Computed values

| Compound | Symmetry | Case | Functional | Remark | Result |
|---|---|---|---|---|---|
| LaTiTaO6 (lanthanum titanium tantalum oxide) | P-31c, No. 163 | - | r2SCAN meta-GGA | - | E_f -3.50 eV per atom |
| LuGaB2O6 | R-3, No. 148 | -3% (0001) biaxial strain | DFT (PBEsol) | - | calculated minimum direct band gap 5.067 eV |
| Hf3VRh4 | I4/mmm | on the lattice of Nb3VRh4 | HISS | - | electronic density of states near the Fermi level (within about 0.2 eV) 0.465 states/eV per atom; spin polarization around the Fermi energy -0.14 % |
| La3O | P6322 | on the lattice of Y3O | DFT (PBEsol) | - | bulk modulus 71 GPa |
| NaAlAsH | P63mc | - | r2SCAN meta-GGA | - | Hill shear modulus 27.74 GPa; Young's modulus (Voigt–Reuss–Hill average) 67.43 GPa; C11 106.6 GPa; C12 30.70 GPa; C13 17.48 GPa |
| Fe5Al2Si (iron aluminum silicide) | Fmmm, No. 69 | - | DFT (PBEsol) | - | mean atomic volume 10.8 Å³/atom |
| Zr3Ta3Ir2 intermetallic | Pmm2, No. 25 | - | r2SCAN+SOC | - | calculated band gap 0.00 eV |
| Ge2Sn7C | Imm2, No. 44 | - | PET-OMat-S (machine-learned potential) | without LO-TO splitting | top zone-centre optical mode 348 1/cm |
| Ti6O (titanium oxide) | P-31m, No. 162 | -2.4% (11-20) biaxial strain | DFT (PBEsol) | - | calculated band gap 0.00 eV |
| CdBeSSe | R3m, No. 160 | - | PET-OMat-S (machine-learned potential) | - | E_f -0.66 eV per atom |
| Y2MnCu4As3 | P-4m2 | - | SevenNet-l3i5 (machine-learned potential) | without LO-TO splitting | top zone-centre optical mode 232 1/cm |
| Ru9Ni intermetallic | P-6m2, No. 187 | -1.2% (0001) biaxial strain | vdW-DF3-opt1 | - | electronic density of states near the Fermi level (within about 0.2 eV) 0.901 states/eV per atom |
| SnIr3O8 (tin iridium oxide) | Immm, No. 71 | - | TM | - | electronic density of states near the Fermi level (within about 0.4 eV) 0.460 states/eV per atom |
| BaTaO3 (barium tantalum oxide) | P6_3/mmc, No. 194 | - | HSE06 hybrid DFT | - | calculated band gap 0.00 eV |
| Ti5Cu3Ru2 intermetallic | P3m1, No. 156 | - | HSE06 hybrid DFT | - | electronic density of states near the Fermi level (within about 0.2 eV) 0.686 states/eV per atom |
| LiSmAu2P2 (lithium samarium gold phosphide) | P-3m1, No. 164 | - | PET-OMat-S (machine-learned potential) | - | mean atomic volume 19.0 Å³/atom |